We ran r²SCAN+U on CrPbO₃ [Pm3̄m] and found that its volume-normalized absorption cross section of a small nanosphere in water (400–700 nm) is 6.3 μm²/μm³ and its volume-normalized absorption cross section of a small nanosphere in water (700–1350 nm) is 19 μm²/μm³.